Computed values

- zinc-blende GeSi in F-43m, Mg on Si's site, ordered model, charge -2, no free-carrier scattering: r2SCAN + T-matrix and Boltzmann transport (remark: this method missed its lab check on dopants that give free carriers; the change in the bonds probably reaches beyond the atoms calculated; the real, disordered material conducts heat much less well) lattice thermal conductivity at 300 K (1e17 defects/cm³) 127 W/(m K), lattice thermal conductivity at 300 K (1e18 defects/cm³) 123 W/(m K), lattice thermal conductivity at 300 K (1e19 defects/cm³) 97.6 W/(m K), lattice thermal conductivity at 300 K (1e20 defects/cm³) 49.7 W/(m K), lattice thermal conductivity at 300 K (1e21 defects/cm³) 18.2 W/(m K)
- the aqueous cleavage of the Si-Si bond of SiH2(OH)-SiH2OH (a cluster model of silicon) by HF, 3 further explicit waters, etchant at 1 mol/L, associative path: ωB97M-V/C-PCM//B3LYP-D4 (remark: this method missed its lab check) Gibbs energy of the reactant complex relative to the separated reactants (25 °C) 24.0 kJ/mol, Gibbs energy of the first transition state relative to the separated reactants (Si-F forms, 25 °C) 59.4 kJ/mol, Gibbs energy of the first intermediate relative to the separated reactants (adduct, 25 °C) 53.6 kJ/mol, Gibbs energy of the second transition state relative to the separated reactants (Si-Si breaks, 25 °C) 62.5 kJ/mol, Gibbs energy of the second intermediate relative to the separated reactants (with the bond broken and a new group on the center, 25 °C) 47.5 kJ/mol, Gibbs energy of the third transition state relative to the separated reactants (4 H transfers, 25 °C) 64.0 kJ/mol
- gallium oxide (Ga2O3) in C2/m, no. 12, β-gallia-type structure, axes b < c < a, β = 104°, in tension along [101], other stresses relaxed: r²SCAN (remark: on a k-mesh that may miss the band edges) calculated band gap (at 0% tensile strain) 2.96 eV, calculated band gap (at 1% tensile strain) 2.93 eV, calculated band gap (at 2.5% tensile strain) 2.86 eV, calculated band gap (at 5% tensile strain) 2.73 eV, calculated band gap (at 7.5% tensile strain) 2.58 eV, calculated band gap (at 8.8% tensile strain) 2.51 eV
- Mo(NtBu)2(NMe2)2 adsorbed on α-cristobalite SiO2(101) with 2.4 OSiMe3 and 2.4 OH per nm², coverage 0.61 per nm², intact: RPBE-D3//r2SCAN+rVV10 (remark: not checked against measurements; one of several forms of this termination) adsorption energy (negative if bound) -0.84 eV
- product complex of the gas-phase oxygen transfer MoCl4 + N2O → MoOCl4 + N2, triplet: r2SCAN-D4//ωB97X-D3(BJ) (remark: not checked against measurements) enthalpy at 298 K relative to the separated reactants -146.5 kJ/mol
- iridium in place of an tungsten atom in amorphous W2N, mean over sites: RPBE on r2SCAN geometries (remark: not checked against measurements; a learned potential made the glass) substitution energy (against bulk Ir and bulk W) -0.53 eV
- 4-atom W nucleus on a substrate-free MoS2 monolayer with one S vacancy for every 16 top S sites: r2SCAN+rVV10 (remark: this method missed its lab check; reactions weren't searched for, so a lower one may exist) energy of a form that breaks surface bonds, relative to the lowest intact form -1.79 eV
- Cu (111), bare, reaction RuO4 → RuO3* + O*, 0.88 nm² cell: rev-vdW-DF2//r2SCAN+rVV10 (remark: r2SCAN+rVV10 missed its lab check on barriers; a higher saddle may lie on the way) activation barrier (from the adsorbed state) 0.79 eV, transition-state energy (relative to the separated reactants) -1.79 eV
- low-density amorphous InGaZnO4 (5.24 g/cm³), H atom (of a hydroxyl; nearest O at 0.992 and 1.68 Å; its O has Ga at 1.85 Å (which has 4 O), In at 2.18 Å (5 O)) at interstitial H (charge -1; as a hydroxyl; nearest metals Ga at 2.5 Å, In at 2.6 Å, Zn at 2.8 Å, In at 3.0 Å and In at 3.1 Å): LAK on r2SCAN geometries (remark: such values missed their lab check, which had only other elements; a learned potential made the glass; metals trap two of the electrons, and in HSE06 such forms are almost never as stable as charge +1) quadrupole coupling C_Q of ²H 0.209 MHz, field-gradient asymmetry η 0.11
- bare Cu(110) versus amorphous HfO2 with 6.7 OH per nm², initial uptake of tetrakis(dimethylamido)hafnium after the inhibitor butanethiol (100 Pa; a layer with a one-molecule gap in each cell wherever it stays), precursor at 10 Pa: transition-state theory on r2SCAN+rVV10 (no better than guessing on published processes) (remark: this method missed its lab check on sticking probabilities; first steps on ideal surfaces, not a film's selectivity; one patch of a glass that a learned potential made; this approach missed its lab check on selectivity; uptake on Cu(110) is rough; uptake on HfO2 is rough) log10 of the uptake rate on Cu(110) over that on HfO2 (150 °C) -24.3, log10 of the uptake rate on Cu(110) over that on HfO2 (250 °C) -21.2
- RuAl(110) (clean surface), surface Ru atom (bonded to 6 Al and 4 Ru, and to C of the adsorbate; 0.1 Å above the adsorbate-free surface's top heavy atom; one of 2 alike) beside reacted Co(CO)3(NO) (split into C2CoNO3 (on Al and Ru) and CO (on Ru)), coverage 1.00 per nm²: RPBE ΔSCF on r2SCAN+rVV10 geometries (remark: its lab check passed, but had no case like this; its calibration, in a metal, may not carry over; other products may be lower) core-level Ru 3d5/2 binding energy (from the Fermi level, calibrated to one measured line) 279.07 eV
- sapphire (alumina), Ge–vacancy complex (GeAl–VO), charge -2, spin 1/2, about C1 symmetry, nucleus: Al with 5 O at 1.87 to 2.05 Å, 2.34 Å from the atom with the most spin: DD-PBE0 on HSE06 geometries quadrupole coupling eQVzz/h of ²⁷Al -16.6 MHz, net spin on the atom (in its Voronoi cell) 0.043 electrons
- amorphous SiC:H dielectric whose H atomic fraction is 42% (represented by Si40C44H60), reaction Si-CH3 + HCl → Si-Cl + CH4 of one molecule with one Si-CH3 bond, at one 1.89 Å bond picked for a low product, with the attacked Si bonded to 4 C, and the leaving C to 3 H and 1 Si at angles of 104°, 109° and 122° to the bond: rev-vdW-DF2 on r2SCAN+rVV10 geometries (remark: the same calculation in r2SCAN+rVV10 missed its lab check on reaction energies; the glass is a bond-switching model) reaction energy (from the free gas and the empty glass, with the by-product removed to the gas, negative if favourable) -1.31 eV
- bare (110)-oriented molybdenum surface, C atom (bonded to 3 H and S) of intact adsorbed MeSH, coverage 0.89 per nm²: r2SCAN+rVV10 (remark: at best metastable, as a reacted form is lower) bond length C-H 1.09 Å, bond length C-S 1.83 Å, height above the adsorbate-free surface's top heavy atom 3.4 Å
- near-surface diffusion of atomic N into the Ru(0001) slab, 1.7 N atoms/nm², from its most stable site up to 2.15 Å deep to that 2.15 to 4.3 Å deep: rev-vdW-DF2 overall barrier (without zero-point energy) 2.48 eV, zero-point correction to the barrier -0.02 eV, rate prefactor (300 °C) 8.1e+12 s⁻¹
- amorphous oxide with a metal composition of In:Ga:Zn = 3:1:2, In atom (neighbours O at 2.13, 2.18, 2.19 and 2.41 Å; H at 1.77 Å; nearest metal Zn at 3.23 Å; 1.77 Å from the defect) at an O vacancy holding one H (charge -1; as H on metal; the missing O was bonded to 2 In and 1 Ga; nearest metals In at 2.0 Å, In at 2.3 Å, Ga at 2.4 Å, Ga at 3.0 Å and Zn at 3.5 Å): LAK on r2SCAN geometries (remark: such values missed their lab check, which had only other elements; a learned potential made the glass; metals trap two of the electrons, and in HSE06 such forms are almost never as stable as charge +1; the sign means little, as η is near 1) quadrupole coupling C_Q of ¹¹⁵In 204 MHz, field-gradient asymmetry η 0.96